DFT results

Si (space group Fd-3m), Cd on Si's site at the 90° Shockley partial, Burgers vector 1/6⟨112⟩, line along ⟨110⟩, glide plane (111), core structure: glide set, with the single-period reconstruction, one defect per 15.4 Å of line | HSE06 on r2SCAN geometries (remark: not checked against measurements) | (-1/-2) transition level above the bulk valence band maximum for the defect in bulk material: 0.83 eV